r2SCAN run on Zr2ZnC in Cmcm, #63 finished: enthalpy of formation = -0.69 eV per atom
HSE06 run on Ca3GaAs3 in Pnma, #62 finished: calculated direct gap E_g^dir = 1.02 eV